Formula	System	Functional	Remark	Result
interstitial hydrogen near the interface between amorphous SiO2 and the underlying amorphous InGaZnO4	1.9 Å into the amorphous InGaZnO4 from interface 2, bonded to 1 O at charge +1, bonded to 1 O at charge -1	HISS	one site in one model; a metastable level in HSE06; the glass itself may hold the carrier; the H stays a proton, with its electrons on the stack's own atoms; the same calculation in HSE06 missed its lab check	transition level above valence band of amorphous InGaZnO4 (0/-1) 2.66 eV
oxygen vacancy near the a-Al2O3/a-InGaZnO4 interface	1.5 Å into the amorphous InGaZnO4 from interface 1, at a site bonded to 1 Ga + 2 In	r2SCAN	one site in one model; one charge is only metastable; the glass itself may hold the carrier; the carrier is trapped on other atoms nearby; the same calculation in HSE06 missed its lab check	transition level above valence band of amorphous InGaZnO4 (+1/0) 1.66 eV